Simulation summary

At the rev-vdW-DF2 level, the surface reaction CH3C_ads → CH2C_ads + H_ads on TiN(100), N/Ti termination (remark: the saddle has no imaginary mode on a rigid slab) shows a length of the breaking C-H bond in the transition state of 1.94 Å, a q_Bader(ads) at the TS of -0.49 e and a zero-point energy correction to the forward activation energy of -0.12 eV. At the rev-vdW-DF2 level, benzaldehyde adsorbed on bare Ru(0001) (intact molecule, surface coverage 0.99 nm^-2) shows a min. d(C–Ru), adsorbate C to surface Ru of 2.14 Å. According to r2SCAN, diffusion of the Pt_Ir-V_Ir complex in iridium (path: the lowest for long-range travel) (remark: the same calculation in PBEsol missed its lab check) has an activation volume for migration (positive when the barrier increases with pressure) of 3.6 Å^3, a strain derivative of the migration barrier for biaxial strain in the (111) plane (tensile positive), minimum over orientations of -165 meV/%, a dE_m/dε for in-plane biaxial strain, (111) plane (ε > 0 in tension, max. over orientations) of -88 meV/%, a minimum strain derivative of the migration barrier over orientations, uniaxial stress along [100] (tensile strain positive) of -193 meV/% and an upper limit over orientations of the slope of hopping barrier versus tensile strain, uniaxial loading along [100] of 44 meV/%. According to HSE06//r²SCAN+rVV10, the reaction HF(g) → HF(surface, split or whole) on (10-10) face of β-Si3N4, initially adsorbate-free, following HF uptake of 6.8 molecules/nm² (cell area 1.32 nm²) (remark: not checked against measurements; a rebuilt layer, which a real surface needn't reach) has an average reaction energy from zero to this coverage of -3.25 eV and a mean ΔE_rxn from 4.5 nm⁻² up to this coverage of -0.69 eV. According to HSE06 ΔSCF on r²SCAN+rVV10 geometries, a Hf atom (bonded to 12 C) of gaseous bis(cyclopentadienyl)dimethylhafnium (HfCp2Me2) (isolated, in vacuum) (remark: its lab check passed, but lacked some of these elements; its calibration, in a metal, may not carry over; less sure for a transition metal in a compound) has a Hf 4f7/2 XPS binding energy on the vacuum scale with single-line experimental calibration of 20.78 eV. At the harmonic transition-state theory on RPBE//rev-vdW-DF2 level, the reaction SiH3CH2CHCH2* → CH2CHCH2* + SiH3* on Ni/Si-terminated NiSi(111) (remark: a much lower path may exist) shows a log10 of the forward rate constant in s⁻¹ at 200 °C of -2.5, a log10 of the forward rate constant in s⁻¹ at 300 °C of 0.4, a log10 of the forward rate constant in s⁻¹ at 400 °C of 2.3, a log10(k_rev/s⁻¹) at 300 °C, per site at unit coverages of -7.7 and a log10 γ at 300 °C, γ = reaction probability per gas-surface collision of -12.2. According to ωB97X-D3(BJ), gaseous MeOH (name: methanol) has a Hirshfeld charge summed over the atoms of the CH3 moiety of 0.08 e and a Hirshfeld charge summed over the atoms of the OH moiety of -0.08 e. According to LDA, wz-ZnO with a cation-site Mg concentration of 16.7% ((0001) thin film under +1% biaxial strain, one quasirandom Zn40Mg8O48 supercell) (remark: not checked against measurements) has an electromechanical coupling factor kt² of 12.2 %. According to ωB97M-V//ωB97X-D3(BJ), the gas-phase bond fission of SnFI2 yielding SnFI + I (remark: not checked against measurements) has a 0 K bond dissociation energy of 0.75 eV. According to transition-state theory with Eckart tunneling on r²SCAN-D4//ωB97X-D3(BJ), the gas-phase addition MoOF4 + BH3 → MoH(BH2O)F4 (remark: not checked against measurements; may be far slower at low pressure) has a common logarithm of the high-pressure limiting rate coefficient in cm³ molecule⁻¹ s⁻¹ at 100 °C of -15.7, a common logarithm of the high-pressure limiting rate coefficient in cm³ molecule⁻¹ s⁻¹ at 200 °C of -15.1, a common logarithm of the high-pressure limiting rate coefficient in cm³ molecule⁻¹ s⁻¹ at 300 °C of -14.7 and a common logarithm of the high-pressure limiting rate coefficient in cm³ molecule⁻¹ s⁻¹ at 400 °C of -14.4. At the G0W0 from r²SCAN + r²SCAN relaxation energies level, the point defect As_Ca in fluorite calcium difluoride (remark: the host's gap may be too narrow; not converged with the cell's size; not checked against measurements) shows a trap level E_t − E_v (+1/0) of 7.20 eV and a trap level E_t − E_v (0/−1) of 7.76 eV. According to r²SCAN+rVV10//rev-vdW-DF2, the reaction CH3NH2* → CH3NH* + H* on Si-terminated C54-TiSi2(111) (remark: not checked against measurements) has a reaction energy with each species adsorbed separately of -0.39 eV. According to HSE06, tetragonal (P42/nmc) Hf0.5Zr0.5O2 with Cr on 18.8% of the cation sites and compensating vacancies on 4.69% of the O sites (stress-free, one quasi-random Hf13Zr13Cr6O61 cell) (remark: not checked against measurements; the tetragonal cell is distorted, and is tetragonal only on average) has a direction-averaged optical permittivity of 4.54. At the r²SCAN+rVV10 level, AlMe3 adsorbed on InP(100)-(2×2), ending in P dimers with one H each (intact molecule, surface coverage 0.72 nm^-2) (remark: not checked against measurements; at best metastable, as a reacted form is lower in r2SCAN+rVV10) shows an adsorption energy relative to half a TMA dimer in the gas phase of -0.55 eV. According to rev-vdW-DF2//r²SCAN+rVV10, the etch step CH2F2(g) → CH2F (on 1 Hf and 1 O) + F (on 1 Hf) (CH2F2 breaking its C-F bond) on bare amorphous HfO2 surface (cell area 1.19 nm²) (remark: not checked against measurements; one patch of a glass that a learned potential made) has an adsorption energy of the reactant in the initial state, negative when bound of -0.79 eV and a reaction energy with the separated reactants as the zero of energy of -2.74 eV. At the DD-RSH-CAM level, the point defect F_Te in zinc telluride (remark: this method missed its lab check) shows a most positive thermodynamically stable charge state of 1 e and a lowest stable defect charge state of -1 e.